Computed values

[PBEsol+DMFT at 600 K with a fixed double counting, paramagnetic] As1 Cr2 Nd1 O1 (#141), double counting: fixed, kelvin: 600 (remark: 4f levels left out; 4f moments left out): E_g (DMFT, paramagnetic) = 0.0 eV, largest screened local moment along one axis from paramagnetic DMFT = 3.56 μ_B, max. local √⟨m_z²⟩ (DMFT) = 3.81 μ_B